Computed values

r²SCAN predicts that orthorhombic Y2IrPdAl4 (Amm2) has an imaginary dielectric function ε_2 (interband only) at 0.5 eV of 48, an imaginary dielectric function ε_2 (interband only) at 0.75 eV of 35, an imaginary dielectric function ε_2 (interband only) at 1 eV of 24, an imaginary dielectric function ε_2 (interband only) at 1.25 eV of 20, an imaginary dielectric function ε_2 (interband only) at 1.5 eV of 21 and an imaginary dielectric function ε_2 (interband only) at 2 eV of 18.
r²SCAN gives orthorhombic YIrIn4 (Pmma) an imaginary dielectric function ε_2 (interband only) at 0.5 eV of 30, an imaginary dielectric function ε_2 (interband only) at 0.75 eV of 30, an imaginary dielectric function ε_2 (interband only) at 1 eV of 32, an imaginary dielectric function ε_2 (interband only) at 1.25 eV of 42, an imaginary dielectric function ε_2 (interband only) at 1.5 eV of 40 and an imaginary dielectric function ε_2 (interband only) at 2 eV of 32.
r²SCAN predicts that tetragonal Sc2MgPt (P4/mmm) has an imaginary dielectric function ε_2 (interband only) at 0.5 eV of 102, an imaginary dielectric function ε_2 (interband only) at 0.75 eV of 37, an imaginary dielectric function ε_2 (interband only) at 1 eV of 24, an imaginary dielectric function ε_2 (interband only) at 1.25 eV of 18, an imaginary dielectric function ε_2 (interband only) at 1.5 eV of 14 and an imaginary dielectric function ε_2 (interband only) at 2 eV of 13.
r²SCAN gives tetragonal VMo7 (P4/mmm) an imaginary dielectric function ε_2 (interband only) at 3 eV of 24 and an imaginary dielectric function ε_2 (interband only) at 5 eV of 18.
r²SCAN gives cubic Sc3Mg5 (Im-3m) an imaginary dielectric function ε_2 (interband only) at 3 eV of 9.4 and an imaginary dielectric function ε_2 (interband only) at 5 eV of 9.3.
r²SCAN gives monoclinic RhPtBi2 (Pm) an imaginary dielectric function ε_2 (interband only) at 3 eV of 16 and an imaginary dielectric function ε_2 (interband only) at 5 eV of 8.5.
r²SCAN predicts that orthorhombic Zr6NiIr5 (Immm) has an imaginary dielectric function ε_2 (interband only) at 3 eV of 14 and an imaginary dielectric function ε_2 (interband only) at 5 eV of 13.
r²SCAN gives orthorhombic BiCuS (Pnma) an imaginary dielectric function ε_2 (interband only) at 3 eV of 14 and an imaginary dielectric function ε_2 (interband only) at 5 eV of 9.0.
r²SCAN gives tetragonal La2TaIr3Si4 (P-4m2) an imaginary dielectric function ε_2 (interband only) at 0.5 eV of 58, an imaginary dielectric function ε_2 (interband only) at 0.75 eV of 44, an imaginary dielectric function ε_2 (interband only) at 1 eV of 23, an imaginary dielectric function ε_2 (interband only) at 1.25 eV of 21, an imaginary dielectric function ε_2 (interband only) at 1.5 eV of 22 and an imaginary dielectric function ε_2 (interband only) at 2 eV of 16.
r²SCAN predicts that orthorhombic Ti3Ni4Si4 (Immm) has an imaginary dielectric function ε_2 (interband only) at 3 eV of 14 and an imaginary dielectric function ε_2 (interband only) at 5 eV of 9.2.
r²SCAN predicts that Sr4NiGa3 (Pmm2) has an imaginary dielectric function ε_2 (interband only) at 0.5 eV of 56, an imaginary dielectric function ε_2 (interband only) at 0.75 eV of 33, an imaginary dielectric function ε_2 (interband only) at 1 eV of 19, an imaginary dielectric function ε_2 (interband only) at 1.25 eV of 16, an imaginary dielectric function ε_2 (interband only) at 1.5 eV of 18 and an imaginary dielectric function ε_2 (interband only) at 2 eV of 11.
r²SCAN gives tetragonal Sc4SiTe3 (I4/mmm) an imaginary dielectric function ε_2 (interband only) at 0.5 eV of 8.4, an imaginary dielectric function ε_2 (interband only) at 0.75 eV of 14, an imaginary dielectric function ε_2 (interband only) at 1 eV of 8.3, an imaginary dielectric function ε_2 (interband only) at 1.25 eV of 7.3, an imaginary dielectric function ε_2 (interband only) at 1.5 eV of 7.8 and an imaginary dielectric function ε_2 (interband only) at 2 eV of 9.6.
r²SCAN predicts that ScRuPtAl (F-43m) has an imaginary dielectric function ε_2 (interband only) at 0.5 eV of 62, an imaginary dielectric function ε_2 (interband only) at 0.75 eV of 53, an imaginary dielectric function ε_2 (interband only) at 1 eV of 44, an imaginary dielectric function ε_2 (interband only) at 1.25 eV of 36, an imaginary dielectric function ε_2 (interband only) at 1.5 eV of 28 and an imaginary dielectric function ε_2 (interband only) at 2 eV of 15.
r²SCAN gives MgRh6SiAs3 (P-6m2) an imaginary dielectric function ε_2 (interband only) at 0.5 eV of 50, an imaginary dielectric function ε_2 (interband only) at 0.75 eV of 34, an imaginary dielectric function ε_2 (interband only) at 1 eV of 32, an imaginary dielectric function ε_2 (interband only) at 1.25 eV of 28, an imaginary dielectric function ε_2 (interband only) at 1.5 eV of 23 and an imaginary dielectric function ε_2 (interband only) at 2 eV of 19.
r²SCAN predicts that Pd8Si (I4/mmm) has an imaginary dielectric function ε_2 (interband only) at 3 eV of 10 and an imaginary dielectric function ε_2 (interband only) at 5 eV of 5.6.
r²SCAN+rVV10 predicts that tetragonal LaSn2Sb (P4/mmm) has an imaginary dielectric function ε_2 (interband only) at 0.5 eV of 75, an imaginary dielectric function ε_2 (interband only) at 0.75 eV of 45, an imaginary dielectric function ε_2 (interband only) at 1 eV of 30, an imaginary dielectric function ε_2 (interband only) at 1.25 eV of 27, an imaginary dielectric function ε_2 (interband only) at 1.5 eV of 24 and an imaginary dielectric function ε_2 (interband only) at 2 eV of 19.
r²SCAN gives trigonal V2W (P-3m1) an imaginary dielectric function ε_2 (interband only) at 3 eV of 19 and an imaginary dielectric function ε_2 (interband only) at 5 eV of 16.
r²SCAN predicts that rhombohedral BaAgAl2 (R-3m) has an imaginary dielectric function ε_2 (interband only) at 0.5 eV of 26, an imaginary dielectric function ε_2 (interband only) at 0.75 eV of 17, an imaginary dielectric function ε_2 (interband only) at 1 eV of 16, an imaginary dielectric function ε_2 (interband only) at 1.25 eV of 14, an imaginary dielectric function ε_2 (interband only) at 1.5 eV of 13 and an imaginary dielectric function ε_2 (interband only) at 2 eV of 9.8.
r²SCAN predicts that tetragonal Ba2MgAu4In3 (P-4m2) has an imaginary dielectric function ε_2 (interband only) at 3 eV of 6.0 and an imaginary dielectric function ε_2 (interband only) at 5 eV of 6.0.
r²SCAN+rVV10 gives monoclinic La6Sb2AsSe3 (C2/m) an imaginary dielectric function ε_2 (interband only) at 3 eV of 6.9 and an imaginary dielectric function ε_2 (interband only) at 5 eV of 7.5.
r²SCAN+rVV10 gives Y6P2Te3Se (C2/m) an imaginary dielectric function ε_2 (interband only) at 0.5 eV of 61, an imaginary dielectric function ε_2 (interband only) at 0.75 eV of 21, an imaginary dielectric function ε_2 (interband only) at 1 eV of 7.5, an imaginary dielectric function ε_2 (interband only) at 1.25 eV of 4.5, an imaginary dielectric function ε_2 (interband only) at 1.5 eV of 7.9 and an imaginary dielectric function ε_2 (interband only) at 2 eV of 5.1.
r²SCAN gives monoclinic Sc3Au4Ga2 (C2/m) an imaginary dielectric function ε_2 (interband only) at 0.5 eV of 73, an imaginary dielectric function ε_2 (interband only) at 0.75 eV of 44, an imaginary dielectric function ε_2 (interband only) at 1 eV of 26, an imaginary dielectric function ε_2 (interband only) at 1.25 eV of 20, an imaginary dielectric function ε_2 (interband only) at 1.5 eV of 17 and an imaginary dielectric function ε_2 (interband only) at 2 eV of 14.
r²SCAN gives tetragonal MgZr3Rh2 (P4mm) an imaginary dielectric function ε_2 (interband only) at 0.5 eV of 100, an imaginary dielectric function ε_2 (interband only) at 0.75 eV of 63, an imaginary dielectric function ε_2 (interband only) at 1 eV of 40, an imaginary dielectric function ε_2 (interband only) at 1.25 eV of 27, an imaginary dielectric function ε_2 (interband only) at 1.5 eV of 26 and an imaginary dielectric function ε_2 (interband only) at 2 eV of 21.
r²SCAN predicts that tetragonal SrRhSn5 (P4/mmm) has an imaginary dielectric function ε_2 (interband only) at 0.5 eV of 73, an imaginary dielectric function ε_2 (interband only) at 0.75 eV of 69, an imaginary dielectric function ε_2 (interband only) at 1 eV of 58, an imaginary dielectric function ε_2 (interband only) at 1.25 eV of 41, an imaginary dielectric function ε_2 (interband only) at 1.5 eV of 34 and an imaginary dielectric function ε_2 (interband only) at 2 eV of 25.